Simulation summary

When orthorhombic Hf2O8TiZr (No. 25) is calculated with PBEsol (remark: doubtful: it includes the strain energy of another functional's geometry), the formation energy per atom is -3.43 eV atom⁻¹.

When trigonal As4Cr3Ni (No. 164) is calculated with SevenNet-l3i5 (machine-learned potential), the formation energy per atom is -0.23 eV atom⁻¹.